Simulation summary

Crystal, Case, Theory, Remark, Result
amorphous SiO2 with 4.1 OH/nm², "reaction [C4H12NSi]* + Mo(C6H6)2 → [C4H12NSi]Mo(C6H6)* + C6H6 at a full inhibitor layer of bis(dimethylamino)dimethylsilane (bound by SiMe2(NMe2)2 + H* → SiC4H12N* + C2H7N; 2.1 per nm²), 1.45 nm² cell", HSE06-D3(BJ)//r²SCAN+rVV10, "not checked against measurements; a structure isn't fully relaxed; from a constrained structure, not a true saddle; one patch of a glass that a learned potential made; the slab has a lower form", transition-state energy (relative to the separated reactants) 1.20 eV
bare Mo(110) surface, "reaction Hf(NMe2)4 → C8H23HfN4* + H* (by C-H scission; Hf(NMe2)4 = tetrakis(dimethylamido)hafnium) at a full inhibitor layer of ethanol (bound by EtOH → C2H5O* + ½ H2; 5.9 per nm²), less one molecule per cell,, 1.54 nm² cell", optB88-vdW//r²SCAN+rVV10, not checked against measurements; the reference layer relaxed to a lower form, "transition-state energy (relative to the separated reactants) 0.57 eV; activation barrier (from the adsorbed state) 1.41 eV; shift of the transition-state energy by the inhibitor (inhibited less uninhibited surface, each at its best site) 3.34 eV; reaction energy (from the separated reactants to the adsorbed products) -0.43 eV"
bare Ru(0001) surface, "reaction Hf(NEtMe)4 → C12H31HfN4* + H* (by C-H scission; Hf(NEtMe)4 = tetrakis(ethylmethylamido)hafnium) at a full inhibitor layer of butylphosphonic acid (bound by BuPO3H2 → PC4H10O3* + ½ H2; 5.7 per nm²), less one molecule per cell,, 1.57 nm² cell", rev-vdW-DF2//r²SCAN+rVV10, "not checked against measurements; from a constrained structure, not a true saddle; the reference layer relaxed to a lower form", "transition-state energy (relative to the separated reactants) 3.32 eV; activation barrier (from the adsorbed state) 3.93 eV; shift of the transition-state energy by the inhibitor (inhibited less uninhibited surface, each at its best site) 6.03 eV"
porous methylated silica glass (SiCOH) containing two CH3 groups per three Si (modeled by Si27C18O45H54), "reaction Si-O + HF → Si-F + H-O of one molecule with one Si-O bond, at one 1.63 Å bond picked as typical, with the attacked Si bonded to 3 O and 1 C, and the leaving O to 2 Si at an angle of 133° to the bond", r²SCAN+rVV10, "barely checked against measurements; the glass is a bond-switching model; probably about 0.2 eV too low, to judge by coupled cluster on molecules", transition-state energy (relative to the free gas and the empty glass) 0.88 eV; activation barrier (from the molecule's lowest state beside the bond) 1.34 eV
"H/O/TiN(111) with a full O layer on the next-layer N sites and an H:O ratio of 1:3, H sitting on O", "reaction O-H* + WF6 → O-WF5* + HF, 0.93 nm² cell", rev-vdW-DF2//r²SCAN+rVV10, r2SCAN+rVV10 missed its lab check on barriers, transition-state energy (relative to the separated reactants) 0.04 eV
amorphous Si3N4 with 4.3 NH2 and 4.3 NH per nm², "reaction [C5H9O2]* + Ru(EtCp)2 → EtCp* + [C5H9O2]Ru(EtCp) (Ru(EtCp)2 = bis(ethylcyclopentadienyl)ruthenium) at a full inhibitor layer of pivalic acid (bound by tBuCOOH + NH2* → C5H9O2* + NH3; 3.4 per nm²), 1.16 nm² cell", HSE06-D3(BJ)//r²SCAN+rVV10, "not checked against measurements; from a constrained structure, not a true saddle; its edge-sharing tetrahedra may be unusually reactive; one patch of a glass that a learned potential made; other bonds change too; the slab has a lower form", transition-state energy (relative to the separated reactants) 9.24 eV; activation barrier (from the adsorbed state) 9.87 eV
"HfO2 (amorphous, 6.7 OH/nm²) with the adsorbate from Ru(dmbd)(CO)3 → Ru(dmbd)(CO)2* + CO", "reaction Ru(dmbd)(CO)2* + H2 → Ru(dmbd)(CO)2(H2) (which leaves the surface), 1.19 nm² cell", ωB97M-V//r²SCAN+rVV10, not checked against measurements; a lower path may exist; one patch of a glass that a learned potential made; the precursor's own reaction is doubtful; the reference surface relaxed to a lower form; the saddle may be that of another motion, transition-state energy (relative to the separated reactants) 0.52 eV
amorphous TiO2 with 4.1 OH per nm², "reaction [C2H3O2]* + TiCl4 → Cl* + [C2H3O2]TiCl3* at a full inhibitor layer of acetic acid (bound by AcOH + OH* → C2H3O2* + H2O; 4.1 per nm²), less one molecule per cell,, 1.46 nm² cell", optB88-vdW//r²SCAN+rVV10, not checked against measurements; one patch of a glass that a learned potential made, transition-state energy (relative to the separated reactants) 0.22 eV; activation barrier (from the adsorbed state) 1.05 eV; reaction energy (from the separated reactants to the adsorbed products) -0.84 eV
bare W(110) surface, "reaction Ru(tmm)(CO)3 → C7H5O3Ru* + H* (by C-H scission; Ru(tmm)(CO)3 = tricarbonyl(trimethylenemethane)ruthenium) at a full inhibitor layer of butanethiol (bound by BuSH → C4H9* + S* + ½ H2; 2.7 per nm²), less one molecule per cell,, 1.48 nm² cell", r²SCAN+rVV10, "not checked against measurements; a lower path may exist; other bonds change too; the inhibitors move aside, over an unknown barrier; the top may be a constrained point on the way into the layer", "transition-state energy (relative to the separated reactants) -0.94 eV; shift of the transition-state energy by the inhibitor (inhibited less uninhibited surface, each at its best site) 4.84 eV"
"hydrogenated amorphous silicon carbonitride (a-SiCN:H, 39 at.% H, Si36N22C28H54 cell)", "reaction Si-N + HCl → Si-Cl + H-N of one molecule with one Si-N bond, at one 1.79 Å bond picked for a low product and as typical, with the attacked Si bonded to 4 N, and the leaving N to 3 Si at angles of 112° and 127° to the bond", rev-vdW-DF2 on r²SCAN+rVV10 geometries, "barely checked against measurements; the glass is a bond-switching model; probably about 0.2 eV too low, to judge by coupled cluster on molecules; the highest of 3 saddles; a higher saddle may lie on the way", transition-state energy (relative to the free gas and the empty glass) 0.47 eV; activation barrier (from the molecule's lowest state beside the bond) 0.80 eV
hydroxylated monoclinic ZrO2(-111) with 4.5 bridging OH nm⁻², "reaction O-H* + Hf(NMe2)4 → O-Hf(NMe2)3* + HNMe2 (Hf(NMe2)4 = tetrakis(dimethylamido)hafnium) at a full inhibitor layer of (dimethylamino)trimethylsilane (bound by SiMe3(NMe2) + H* → SiC3H9* + C2H7N; 3.0 per nm²), 1.33 nm² cell", ωB97M-V//r²SCAN+rVV10, "not checked against measurements; from a constrained structure, not a true saddle", "transition-state energy (relative to the separated reactants) 3.03 eV; activation barrier (from the adsorbed state) 3.81 eV; shift of the transition-state energy by the inhibitor (inhibited less uninhibited surface, each at its best site) 5.66 eV"
amorphous Ta2O5 with 4.7 OH/nm², "reaction O-H* + HfCl4 → O-HfCl3* + HCl at a full inhibitor layer of butanethiol (bound by BuSH + OH* → C4H9S* + H2O; 3.1 per nm²), less one molecule per cell,, 1.27 nm² cell", rev-vdW-DF2//r²SCAN+rVV10, not checked against measurements; an unconfirmed saddle; one patch of a glass that a learned potential made; the slab has a lower form, "transition-state energy (relative to the separated reactants) -0.85 eV; activation barrier (from the adsorbed state) 0.72 eV; shift of the transition-state energy by the inhibitor (inhibited less uninhibited surface, each at its best site) 0.29 eV"
bare Cu(111) surface, "reaction Mo(cht)(CO)3 → C10H7MoO3* + H* (by C-H scission; Mo(cht)(CO)3 = tricarbonyl(cycloheptatriene)molybdenum), 0.88 nm² cell", rev-vdW-DF2//r²SCAN+rVV10, r2SCAN+rVV10 missed its lab check on barriers; crowded by its periodic images, transition-state energy (relative to the separated reactants) -0.06 eV
amorphous SiBCN with 8% H (modelled as Si28B24N54C8H10), "reaction Si-N + NH3 → Si-NH2 + H-N of one molecule with one Si-N bond, at one 1.71 Å bond picked for a low transition state, with the attacked Si bonded to 2 N and 1 C, and the leaving N to 3 Si at angles of 112° and 114° to the bond", r²SCAN on r²SCAN+rVV10 geometries, "barely checked against measurements; the glass is a bond-switching model; this glass's gap and easiest reactions may be those of defects; probably about 0.2 eV too low, to judge by coupled cluster on molecules; the attacked bond doesn't fully break", transition-state energy (relative to the free gas and the empty glass) -0.13 eV; activation barrier (from the molecule's lowest state beside the bond) 1.48 eV
amorphous Al2O3 with 7.2 OH per nm², "reaction OH* + HCOOH → O2CH* + H2O, 1.11 nm² cell", r²SCAN+rVV10, this method missed its lab check on barriers; one patch of a glass that a learned potential made; the slab has a lower form, transition-state energy (relative to the separated reactants) -1.19 eV; largest barrier from a minimum on the path itself 0.24 eV
bare Pt(111) surface, "reaction MoO2Cl2 → MoO2Cl* + Cl* at a full inhibitor layer of bis(dimethylamino)dimethylsilane (bound by SiMe2(NMe2)2 → SiC6H17N2* + ½ H2; 1.2 per nm²), less one molecule per cell,, 1.67 nm² cell", optB88-vdW//r²SCAN+rVV10, not checked against measurements, "transition-state energy (relative to the separated reactants) -1.44 eV; shift of the transition-state energy by the inhibitor (inhibited less uninhibited surface, each at its best site) -0.33 eV; reaction energy (from the separated reactants to the adsorbed products) -1.69 eV"